DFT results

compound; theory; remark; result
S hopping along Si³⁺-O-Si⁴⁺ at a Si(111)/SiO2 interface, model E (across 45: Si-O-Si 151°); r2SCAN (VASP, relaxed, mesh: 1, repeats: 2x1x1); -; net energy change on hopping 0.600 eV
Mo Σ13(510) grain boundary; r2SCAN (CP2K, on a learned potential's structure, mesh ang: 28, transmission mesh ang: 130); -; grain boundary specific resistivity 0.543 fΩ m²
chemisorbed O on 1 ML Pt/Ir(111) after dosing 1000 L of O2 at 450 K; BEEF-vdW (VASP); -; "differential adsorption energy ΔE_diff of the last O adatoms -0.55 eV; mean ΔE_ads per adsorbed O atom -0.47 eV"
oxygen on a monolayer of Ru on Pt(111), after 3 L of O2 at 400 K; the mean of r2SCAN and BEEF-vdW; -; "differential adsorption energy ΔE_diff of the last O adatoms -3.05 eV; mean ΔE_ads per adsorbed O atom -3.07 eV"
oxygen on a -1% strained rhenium (0001) surface with a layer of palladium just beneath the top atomic layer; the mean of r2SCAN and BEEF-vdW; -; "oxygen adsorption energy (θ = 1/4 ML) -3.39 eV; perpendicular O vibrational frequency at 1/4 ML 515 cm-1; energy change on swapping the surface and subsurface layers under oxygen 0.40 eV atom⁻¹"
Σ7(123) rhodium grain boundary with hydrogen segregated to interstitial site 1 and sulfur to interstitial site 3, and with hydrogen replacing the host atom at the large-volume site and phosphorus the one at the small-volume site; r2SCAN (VASP, on a learned potential's structure, coarse mesh, grain ang: 13, relaxed ang: 9); -; grain boundary segregation energy per defect -0.88 eV
(11-24) GB in Ru (model 2); LDA (CP2K, unrelaxed, basis: double-ζ polarised, mesh ang: 28, reach ang: 12, transmission mesh ang: 130); -; grain boundary specific resistivity 0.731 fΩ m²
(20-23) grain boundary of ruthenium whose interstitial holes 1 and 3 are both filled by O; r2SCAN (our DFT code, on a learned potential's structure, mesh ang: 32); -; grain boundary segregation energy per defect -1.54 eV
oxygen on a monolayer of Os on Ir on Os(0001) at +4% strain; r2SCAN (VASP, free layers: 2, k points: 12, layers: 4, spin orbit: False); -; "oxygen adsorption energy (θ = 1/4 ML) -3.21 eV; perpendicular O vibrational frequency at 1/4 ML 474 cm-1"
oxygen on Re(0001); r2SCAN (VASP, free layers: 2, k points: 12, layers: 4); -; "oxygen adsorption energy (θ = 1/4 ML) -3.72 eV; E_ads(O) from 1/4 to 1/2 ML -3.58 eV; E_ads(O) from 1/2 to 1 ML -3.14 eV"
adsorbed oxygen on a single-layer Al skin on Os(0001); the mean of r2SCAN and BEEF-vdW; -; "E_ads(O) from 1/2 to 1 ML -4.81 eV; energy change on swapping the surface and subsurface layers under oxygen 1.7 eV atom⁻¹"
boron diffusion path following Si(IV)–O–Si(IV) unit 1 with a bridging angle of 117° in the amorphous SiO2 network (model G); HSE06 (CP2K, on relaxed structures, force limit: 0.02); -; diffusion barrier 1.47 eV
P in a void of the film (site 2, with 3 Ti and 5 Si as neighbours) at a contact of amorphous Ti0.50Si0.50 on Si, sample 23; r2SCAN meta-GGA; -; "dopant-induced volume change 8.41 Å³; residual energy E_res after removing the dopant 0.00045 eV; magnitude of the residual volume change after removing the dopant 0.050 Å³"
substitutional Ga on Ge site 4, coordinated by 3 Ti, 2 Ge and 1 Si, in atomic layer 1 of the Si0.5Ge0.5/amorphous Ti0.50(Si,Ge)0.50 interface (sample 9); HSE06 (VASP, unrelaxed, k points: 2); -; "E_seg relative to the bulk -0.73 eV; change in n-type Schottky barrier height 0.233 eV"
sample 2 of silicon contacted by amorphous Pt0.50Si0.50 with the Si atom at site 1 of plane 1 (adjacent to 2 Pt and 2 Si) replaced by Sb; r2SCAN (our DFT code, on VASP's structure); -; "E_seg relative to the bulk -0.92 eV; change in n-type Schottky barrier height -0.153 eV"
second configuration of the Ir Σ27(115) GB with substitutional H at the compressed site; PET-MAD (a learned potential, grain ang: 16, relaxed ang: 12); -; "grain boundary segregation energy per defect -0.38 eV; grain boundary energy 1.18 J m⁻²; excess volume Vex 0.477 angstrom"
Σ11(332) grain boundary in W with B at interstitial site 2, N at interstitial site 3 and P at the most open substitutional site; r2SCAN meta-GGA; -; "excess volume Vex 1.21 angstrom; grain boundary specific resistivity 1.731 fΩ m²"
(10-13) ruthenium grain boundary (form 2) containing an interstitial carbon impurity at position 2; r2SCAN meta-GGA; -; "excess volume Vex 0.332 angstrom; grain boundary specific resistivity 0.83 fΩ m²"
AlH insertion into H3Ge-NH2; CCSD(T) at the basis limit; -; "complex binding energy 59.23 kJ/mol; activation barrier for insertion -0.57 kJ/mol; ΔE_rxn -243.15 kJ/mol"
oxygen on a monolayer of Pd on Au(111), after 30 L of O2 at 200 K; the mean of r2SCAN and BEEF-vdW; -; "differential adsorption energy ΔE_diff of the last O adatoms -1.25 eV; mean ΔE_ads per adsorbed O atom -1.29 eV"
GeH(NH2) + FH2Si–Cl insertion reaction; MP2 (PySCF); -; ΔE_rxn -54.55 kJ/mol
O/Ni(111) at +3% strain; BEEF-vdW (VASP, free layers: 2, k points: 12, layers: 4); -; "oxygen adsorption energy (θ = 1/4 ML) -2.29 eV; E_ads(O) from 1/4 to 1/2 ML -1.46 eV; E_ads(O) from 1/2 to 1 ML -0.06 eV"
O/Ir(1 ML)/Pd(111) (ε = +0.5%); r2SCAN (our DFT code, four layers); -; "oxygen adsorption energy (θ = 1/4 ML) -2.46 eV; work function at 1/4 ML relative to the clean surface 0.10 eV"
Σ11(113) grain boundary in Rh with N at interstitial site 1 (2-fold supercell); r2SCAN (our DFT code, on a learned potential's structure, coarse mesh); -; grain boundary segregation energy per defect -0.46 eV
Σ5(310) CSL boundary in W decorated with C at interstice no. 1; HSE06 (our DFT code, on a learned potential's structure, mesh ang: 24); -; "grain boundary segregation energy per defect -2.84 eV; grain boundary energy -0.29 J m⁻²"
O hopping along Si⁰-Si³⁺-O at a Si(111)/SiO2 interface, model E (entry 50: Si-Si 2.34 Å, Si-O-Si 136°); HSE06 hybrid DFT; -; formation energy (reference: atom in c-Si) -0.77 eV
oxygen on a -1.3% strained osmium (0001) surface with a layer of ruthenium just beneath the top atomic layer; r2SCAN (VASP, four layers); -; "oxygen adsorption energy (θ = 1/4 ML) -2.64 eV; perpendicular O vibrational frequency at 1/4 ML 534 cm-1"
the insertion of AlH into H3Si-SH; MP2 (Psi4); -; complex binding energy 31.10 kJ/mol
substitutional B on Si site 10 (6 Ti and 1 Si neighbors) in the film of the amorphous Ti0.50Si0.50/Si contact (sample 17); HSE06+SOC; -; "E_seg relative to the bulk -0.98 eV; change in n-type Schottky barrier height 0.02 eV"
chemisorbed O on 1 ML Pd/Pt(111) after dosing 100 L of O2 at 300 K; kinetic Monte Carlo on the mean of r2SCAN and BEEF-vdW; a saddle wasn't confirmed; θO 0.06 ML
arsenic impurity occupying germanium site 2 in plane 1, surrounded by 2 Ge and 2 Si, at an amorphous Ti0.50(Si,Ge)0.50 contact on Si0.5Ge0.5 (sample 7); r2SCAN meta-GGA; -; "dopant-induced volume change 0.715 Å³; residual energy E_res after removing the dopant 5e-05 eV; magnitude of the residual volume change after removing the dopant 0.14 Å³"
Sb at film void site 1 (neighbors Ti ×1, Si ×8) in a-Ti0.50Si0.50/Si contact stack sample #1; r2SCAN meta-GGA; -; "dopant-induced volume change 17.6 Å³; residual energy E_res after removing the dopant 0.00076 eV; magnitude of the residual volume change after removing the dopant 0.090 Å³"